Calculated properties

At the DFT (LDA) level, a selenium-for-chlorine substitution in B2 caesium chloride (1 of 16 replaced) shows a total spin magnetic moment of the cell of 1 μ_B and a maximum atom-resolved spin moment of 0.840 μ_B.

According to DFT-r2SCAN, a neutral vacancy on the nitrogen sublattice (site 8 of 8) in aluminum tantalum nitride Al3Ta3N8 (Pm, monoclinic) (cell size N_atoms = 42) has a total spin magnetic moment of the cell of 1 μ_B and a maximum atom-resolved spin moment of 0.068 μ_B.